Calculated properties

compound; symmetry; system; theory; remark; result
TaNbCN; No. 123; +1.5% uniaxial strain along [001]; PET-OMAD-S (machine-learned potential); -; V/N 11 Å³/atom
L12 Cu3Ag; Pm-3m; +2% biaxial strain in the (001) plane; TPSS; doubtful; near-Fermi-level density of states (DOS, window half-width ≈ 0.2 eV) 0.271 states/eV per atom
Pt2TiCu9; No. 123; -; GGA-PBEsol; -; "mass per unit volume 11.20 g/cc; average nearest-neighbor distance ⟨dNN⟩ 2.592 Å; lattice parameter a 3.699 Å; lattice parameter c 10.94 Å; average of the 12 shortest interatomic distances from the Ti site 2.600 Å"
GaAl2B2As5; Imm2; -3% uniaxial strain along [100]; MACE-MPA-0+D3(BJ) (machine-learned potential); without LO-TO splitting; ω_max(Γ) 464 cm-1